Bi2S3 (R-3m)
functional: PET-OMAD-S+D3(BJ) (machine-learned potential)
remark: without LO-TO splitting
highest zone-center phonon: 273 cm-1

LaYP2 (P4/mmm)
functional: LDA
remark: without LO-TO splitting
highest zone-center phonon: 293 cm-1

TiW (Pm-3m), +0.5% biaxial strain in the (001) plane
functional: EAM (force field)
remark: without LO-TO splitting
highest zone-center phonon: 251 cm-1

Mg6S5Te (P3m1)
functional: SevenNet-l3i5 (machine-learned potential)
remark: without LO-TO splitting
highest zone-center phonon: 379 cm-1